Calculated properties

formula; space group; system; functional; result
InPd₆Ba₂As; R3̄m, No. 166; -; r2SCAN meta-GGA; V/N 23.2 Å^3/atom
ZnEuCsTe₃; Cmcm, No. 63; Mössbauer hyperfine parameters of 151Eu; r2SCAN+rVV10; "chemical isomer shift of europium with respect to EuF₃ -5.6 mm/s; Mössbauer quadrupole coupling of europium -0.68 mm/s"